Calculated properties

- CaAg₂In (space group Fm-3m), (110) face, film 9.8 angstroms in thickness: HSE06 (remark: doubtful) work function Φ 3.20 eV
- NbAlC (space group P4/nmm), (110) face, film 6.6 angstroms in thickness: r²SCAN work function Φ 3.84 eV